Simulation summary

Au2CdSnS3Se (Cm) by HISS => me* 0.28 mₑ
monoclinic Ba4Tl3InAs4 (Cm, No. 8) by r2SCAN+D4 (remark: doubtful) => me* 0.72 mₑ
tetragonal BeAg2I4 (I-42m, No. 121) by DFT (r2SCAN) => me* 0.26 mₑ
rhombohedral HfNF (R-3m, No. 166) by hybrid DFT (HSE06) => me* 0.88 mₑ
tetragonal MnBeZn2O4 (I-42m, No. 121) by MS0 => me* 0.24 mₑ
orthorhombic InAl3P2Sb2 (Amm2, No. 38) by DFT (r2SCAN) => me* 0.19 mₑ
rhombohedral Cs3Ag3P2 (R-3m, No. 166) by v2-sregTM (remark: doubtful) => me* 0.35 mₑ
RbSnH (P21/m) by HISS+SOC => me* 0.17 mₑ
orthorhombic InB4N3P2 (Imm2, No. 44) by DFT-PBEsol => me* 0.39 mₑ
trigonal CsScCdI6 (P312, No. 149) by DFT (LDA) (remark: doubtful) => me* 0.83 mₑ
trigonal CaZrP2O8 (P-3m1, No. 164) by MS-PBEl => me* 0.81 mₑ
monoclinic Ag2ZnSiS3Se (Cm, No. 8) by DFT-PBEsol => me* 0.17 mₑ
half-Heusler HfPtGe (F-43m) by DFT-PBEsol => me* 1.01 mₑ
BSi2As (I-42d) by r2SCAN+rVV10 (remark: doubtful: the gap is so narrow that the bands may be inverted) => me* 0.28 mₑ
monoclinic LiCuGa2SeS3 (Cm, No. 8) by r2SCAN+D3(BJ)-ATM => me* 0.22 mₑ
rhombohedral lithium indate (R-3m, No. 166) by DFT-PBEsol => me* 0.32 mₑ